At the LAK ΔSCF on r2SCAN geometries level, an In atom (neighbours O at 2.04, 2.06, 2.10, 2.25 and 2.41 Å; nearest metal Ga at 3.29 Å) in amorphous InGaZnO₄ quenched at 270 K/ps (no defects, quench #6) (remark: not checked against measurements; a learned potential made the glass) shows a core-level In 3d binding-energy shift (relative to its element's mean in the defect-free film) of -0.02 eV.
According to harmonic transition-state theory on RPBE//rev-vdW-DF2, the surface reaction CCHCHCH(C)O_ads → CHCHC_ads + CCHO_ads over Ir(211) has a log10 of the forward rate constant in s⁻¹ (200 °C) of 6.8, a log10 of the forward rate constant in s⁻¹ (300 °C) of 8.0, a log10 of the forward rate constant in s⁻¹ (400 °C) of 8.9 and a log10 of the backward rate constant in s⁻¹ (300 °C, per site at unit coverages) of 0.0.
According to HSE, the H interstitial in silicon (Si) (charge 0, spin 1/2, about D3d symmetry, nucleus: Si with 4 Si at 2.34 to 2.36 Å, 3.55 Å from the atom with the most spin, mean of 6 alike) (remark: this charge is never the stable one; probably depends on the cell's size; rough, as it's sensitive to the k-mesh; the isotropic part lacks core polarization) has an isotropic ²⁹Si hyperfine coupling a of -10.4 MHz and an axial ²⁹Si hyperfine coupling b (A∥ = a + 2b) of 0.60 MHz.
At the r2SCAN+rVV10 level, the etch step (*O)SiF3 + COF2(g) → *OCOF + SiF4(g) (COF2 breaking the last Si-O back bond; once the site has reacted with 1 HF) on α-quartz SiO₂(0001) surface with 9.7 F atoms/nm² (1.44 nm² slab model) shows a zero-point correction to the activation barrier (from the adsorbed state) of 0.01 eV, a zero-point correction to the transition-state energy (relative to the separated reactants) of 0.04 eV, a zero-point correction to the adsorption energy before reaction of 0.03 eV and a zero-point correction to the reaction energy (from the separated reactants to the separated products) of 0.01 eV.
According to RPBE, a single Mo atom adsorbed on the Ru(0001) surface at 1/4 ML C coverage (remark: the same calculation in r2SCAN+rVV10 missed its lab check on metal adatoms; the added element's arrangement is assumed) has an adsorption energy from the free atom (negative if bound) of -4.447 eV.
According to HSE06 ΔSCF, a Si atom (bonded to 3 C at 1.88 to 1.97 Å and 1 Si at 2.44 Å; 1.9 Å from the defect's centre; 2.4 Å into the 4H-SiC from the interface) at a C vacancy (charge -2; 3.8 Å into the 4H-SiC from the interface) in a stack of SiO₂-covered 4H-SiC(112̄0) (remark: atoms' shifts narrowly missed their lab check; one small model of the interface; the frozen core made Si's shifts 12% too large in test molecules) has a core-level Si 2p binding-energy shift (relative to the same atom without the defect) of -1.93 eV.
According to ωB97X-D3(BJ), gaseous LaCl3(SMe2) (name: trichloro(dimethyl sulfide)lanthanum) has a La-Cl distance (center to ligand) of 2.619 Å, a La-S distance of 2.898 Å, a smallest Cl-La-Cl angle of 118 degrees, a largest Cl-La-Cl angle of 124 degrees, a smallest Cl-La-S angle of 88 degrees and a largest Cl-La-S angle of 90 degrees.
At the PBEsol on r2SCAN geometries level, a Ni-on-N substitution in tungsten mononitride (WN) (space group Pm3̄m, No. 221) (remark: not checked against measurements) shows a solution energy (against bulk Ni and N2) of 2.96 eV.
According to CCSD(T)//ωB97X-D3(BJ), gaseous IrI4 (name: iridium tetraiodide) (remark: not checked against measurements; a ground state's spin is unsure) has an adiabatic electron affinity of 3.89 eV.
At the r2SCAN + transition-state theory with r2SCAN vibrations level, a single vacancy at the (110) surface of face-centered cubic aluminum (bulk-terminated surface) (remark: this method missed its lab check on pure metals' adatoms; this ideal face wouldn't be stable in equilibrium) shows a log10 of the defect's own diffusion coefficient in cm²/s at 300 °C (along [-110]) of -6.5.
At the ωB97X-D3(BJ) level, gaseous CH2NMe2⁻ (singlet, anion of: dimethylaminomethyl radical) (remark: the ion is at best metastable) shows a shortest C-H bond length of 1.095 Å, a longest C-H bond length of 1.112 Å, a shortest C-N bond length of 1.441 Å and a longest C-N bond length of 1.495 Å.
At the ωB97X-D3(BJ) level, gaseous GeCl2(PMe3) (name: dichloro(trimethylphosphine)germanium) shows a zero-point energy of 3.213 eV.
According to RPBE//rev-vdW-DF2, the MoSi₂(101̄1) surface reaction SiFI* → SiI* + F* (hexagonal crystal structure, Si-terminated slab) (remark: the surface itself rearranges) has an activation barrier from the adsorbed reactant of 0.41 eV.
At the r2SCAN with HSE06 band edges level, the W interstitial in ferroelectric lithium niobate (remark: a lower state may be missing; spin-orbit coupling matters here, and is left out; less sure for a partly filled d or f shell; an unsure finite-size correction; the host's gap is unsure; the guest may have taken a host atom's site) shows a transition level above valence band (+6/+5) of 3.23 eV, a transition level below conduction band (+6/+5) of 1.80 eV, a transition level above valence band (+5/+2) of 3.62 eV and a transition level below conduction band (+5/+2) of 1.41 eV.
According to r2SCAN+rVV10, the etch step *GaF + HF(g) → *GaF-F + H (on 1 N) (HF splitting its H-F bond) on GaN(0001), with three F for every four top Ga atoms (starting geometry around one N atom: N-Ga bonds of 1.95, 1.95, 1.95 and 1.97 Å, in a cell of 1.05 nm²) (remark: the polar slab has an unscreened field; the saddle covers only a later part of the step) has a Ga-F distance at the transition state (a bond that the reaction forms) of 1.91 Å, a F-H distance at the transition state (a bond that the reaction breaks) of 1.14 Å and a lower bound on the transition state's imaginary frequency of 805 cm-1.
At the rev-vdW-DF2 level, the band of the antisymmetric C-H stretch of CH3 bonded to N (the lower in wavenumber of 2 such; one mode per cell) at the reacting site after the step N-H* + SiMe2(NMe2)2 → N-SiMe(NMe2)2* + CH4 on (0001)-oriented β-Si₃N₄ with 6.0 NH₂ and 6.0 NH surface species per nm² (A_cell = 1.5 nm²) (remark: the product may have lower forms) shows a mean length of the stretching bonds of 1.109 Å.